First-principles data

(0001)-oriented α-Al2O3 with a hydroxylated surface (15.3 bridging OH sites/nm²), band of the O-H stretch of OH bonded to two Al (2 modes per cell) at the reacting site after the step O-SiMe3* + ZnEt2 → O-ZnEt* + SiMe3Et (earlier: SiMe3(NMe2) binds at O-H and loses NMe2 as HNMe2), cell area 1.4 nm²
functional: rev-vdW-DF2
remark: not checked against measurements; the product may have lower forms
surface-normal component of the infrared intensity per cell: 18 km/mol

Mo_i in a-SiCN:H ([H] = 21 at.%), charge state +1, averaged over cells
functional: r²SCAN
remark: the glass is a bond-switching model; the guest binds to a flaw of the glass in some cells
Bader charge of Mo at the start of migration: 1.11 e
total magnetization at the starting point of the migration path: 1 μB
nearest-neighbor distance of Mo in the initial state of migration: 1.87 Å
distortion energy of the amorphous matrix in the initial state of migration: 3.43 eV

the gas-phase protolysis ZrCl4 + (CH3)3CNH2 → Zr((CH3)3CNH)Cl3 + HCl
functional: ωB97M-V//ωB97X-D3(BJ)
ratio of the Eckart tunneling-corrected to the uncorrected rate constant for the highest TS at 100 °C: 1
ratio of the Eckart tunneling-corrected to the uncorrected rate constant for the highest TS at 200 °C: 1
ratio of the Eckart tunneling-corrected to the uncorrected rate constant for the highest TS at 300 °C: 1
ratio of the Eckart tunneling-corrected to the uncorrected rate constant for the highest TS at 400 °C: 1

MgZnO2 (Pmc21), Na_Mg center, alloy with ordered site occupancies
functional: DD-RSH-CAM
remark: a further charge may be stable; this method missed its lab check
highest thermodynamically stable charge state: 1 e
lowest stable charge state: -1 e